Simulation summary

N_Te in Cu2CdGeTeSe3 [Cm, No. 8] was studied in r2SCAN+rVV10 with HSE06 band edges, where its transition level above valence band (0/-1) equals 0.04 eV and its transition level below conduction band (0/-1) equals 0.76 eV.